| compound | symmetry | system | functional | remark | energy of formation [eV/atom] | lab value |
|---|---|---|---|---|---|---|
| O4SiTi | Pmma | - | LDA | doubtful: it includes the strain energy of another functional's geometry | -3.15 | - |
| O6PbY2Zr | R32 | - | PBEsol | - | -2.87 | - |
| AlIrRh2 | P4/mmm | - | PBEsol | - | -0.42 | - |
| HfS4V | Cmmm | - | PBEsol | - | -1.08 | - |
| PtS4Zr | P2/c | - | optB88-vdW | doubtful: it includes the strain energy of another functional's geometry | -1.09 | - |
| Ga6InN8Y | C2/m | - | r2SCAN | - | -0.26 | - |
| CoMnPt6 | R-3m | - | PBEsol | - | 0.05 | - |
| Hf2O9Pb3Ti | P4/mmm | - | PBE | - | -2.46 | - |
| AgAu2Sn | Amm2 | - | optB86b-vdW | doubtful: it includes the strain energy of another functional's geometry | -0.07 | - |
| NbO4Sc | P-4m2 | - | revTPSS | doubtful: it includes the strain energy of another functional's geometry | -2.84 | - |
| BaGa5 | P6/mmm | - | MACE-MPA-0 (machine-learned potential) | - | -0.30 | - |
| Al4P3Sb | P-43m | - | PBE+D3(BJ) | - | -0.40 | - |
| YN | P-6m2 | - | WC | - | -1.62 | YN (fcc, Fm-3m): formation enthalpy -71.5 kcal/mol (298 K) |
| CSi | P63/mmc | - | r2SCAN | doubtful: it includes the strain energy of another functional's geometry | 0.50 | CSi (β, cubic, F-43m): formation enthalpy -65.3 kJ/mol (298 K) |
| NiPdSn2 | Pmn21 | - | BLYP | doubtful: it includes the strain energy of another functional's geometry | -0.11 | - |
| Al3Ga5N8 | P3m1 | - | PBE | - | -0.81 | - |
| Ge2SbScTe5 | P3m1 | - | PET-OMAD-S (machine-learned potential) | doubtful: it includes the strain energy of another functional's geometry | -0.40 | - |
| NbSnSe4 | - | sheet | PET-MAD-S 1.6 (machine-learned potential) | - | -0.63 | - |
| CdSiZn | P-6m2 | - | optB88-vdW | - | 0.28 | - |
| Cd3S3SeZn | Pm | - | PBEsol | - | -0.64 | - |
| N8Sn3Zr3 | R-3m | - | SevenNet-0 (machine-learned potential) | - | -0.60 | - |
| BaIn3NaP4 | P-43m | - | MS2 | doubtful: it includes the strain energy of another functional's geometry | -0.26 | - |
| CaO4RuSr | I4mm | - | PBE | - | -2.10 | - |
| C2Ge2Si3Ta | Cmm2 | - | r2SCAN | - | 0.30 | - |
| Cu2S4TiZn | I-42m | - | vdW-DF-cx | - | -0.91 | - |
| N2SnZn | P-6m2 | - | optB88-vdW | doubtful: it includes the strain energy of another functional's geometry | 0.71 | - |
| Ba3HfO9Sn2 | P-3m1 | - | SevenNet-l3i5 (machine-learned potential) | - | -2.60 | - |
| Ta2W3 | C2/m | - | MACE-MPA-0 (machine-learned potential) | - | -0.08 | - |
| AlNi4Ti3 | Im-3m | - | PBE | - | -0.42 | - |
| Bi2CS | Cm | - | PBE | - | 0.63 | - |
| AlGaTi2 | Cmmm | - | PBE | - | -0.44 | - |
| cubic PbHfO3 | Pm-3m | - | MACE-MPA-0 (machine-learned potential) | - | -2.71 | - |